DFT results

1. Sr2Ca6PtAg in Fm-3m: r²SCAN magnetisation μ0M 0.013 T, degree of spin polarisation at the Fermi energy -29 %
2. CuNiFe2Cr8S16 in R3m: r²SCAN magnetisation μ0M 0.31 T
3. CaHgUBr6 in P-31c: r²SCAN+rVV10 magnetisation μ0M 0.063 T
4. monoclinic MnCrS4 in C2/m, No. 12: r²SCAN+rVV10 magnetisation μ0M 0.57 T, degree of spin polarisation at the Fermi energy 74 %
5. trigonal Ba2Co2F11 in P32, No. 145: r²SCAN+U magnetisation μ0M 0.050 T
6. tetragonal MoNi12Sb3 in P4/mmm, No. 123: r²SCAN magnetisation μ0M 0.16 T, degree of spin polarisation at the Fermi energy 7 %
7. rhombohedral Fe3Sn2S2 in R-3m, No. 166: r²SCAN magnetisation μ0M 0.72 T, degree of spin polarisation at the Fermi energy -51 %
8. monoclinic YbMnF5 in C2/c, No. 15: r²SCAN+U magnetisation μ0M 0.44 T
9. KPuCl5 in C2/c: r²SCAN+rVV10 magnetisation μ0M 0.22 T
10. monoclinic Sr2La2MgRu3O12 in P21/c, No. 14: r²SCAN magnetisation μ0M 0.29 T, degree of spin polarisation at the Fermi energy -100 %
11. monoclinic RbK2VF6 in P21/c, No. 14: r²SCAN+U magnetisation μ0M 0.13 T
12. rhombohedral Li2AgPuCl6 in R3, No. 146: r²SCAN magnetisation μ0M 0.25 T